Calculated properties

When Ni3Ga (space group Pm-3m) is calculated with AM05, the DOS near E$_{F}$ (about ±0.2 eV) is 0.987 states/eV per atom, the average Fermi velocity is 2.295 10⁵ m/s, the spin polarisation near the Fermi level is -36.19 % and the maximum spin magnetic moment on a single atom is 0.250 Bohr magnetons.